{"compound": "cubic Cu", "space_group": "Fm3̄m", "system": "pair of substitutional ruthenium (replacing copper) and interstitial boron atoms, 108-site supercell, pair separation 4.09 Å, 1 common host neighbor, B coordinated by 6 Cu", "method": "DFT-r2SCAN", "nearest B–Cu separation [Å]": 1.92}